{"compound": "Zr5TiN6 (zirconium titanium nitride)", "space_group": "C2/m, monoclinic", "system": "neutral titanium-on-zirconium antisite (site 3 of 3), 36-atom cell, from the pure elements", "method": "PET-MAD-S 1.6 (machine-learned potential)", "formation energy [eV]": 0.27}